DFT results

When the initial uptake of bis(cyclopentadienyl)cobalt after the inhibitor butanethiol (100 Pa; a full layer wherever it stays) on bare Cu(111) surface versus a methylated amorphous SiO₂ surface used to model SiOCH, with 2.8 Si-CH₃ and 1.4 OH per nm² (partial pressure of the precursor: 10 Pa) is calculated with transition-state theory on rev-vdW-DF2//r2SCAN+rVV10 (no better than guessing on published processes) (remark: this method missed its lab check on sticking probabilities; first steps on ideal surfaces, not a film's selectivity; one patch of a glass that a learned potential made; the slab may have a lower form; this approach missed its lab check on selectivity; uptake on Cu(111) is rough), the base-10 logarithm of the uptake rate on Cu(111) relative to SiOCH at 150 °C is -24.3 and the base-10 logarithm of the uptake rate on Cu(111) relative to SiOCH at 250 °C is -20.5.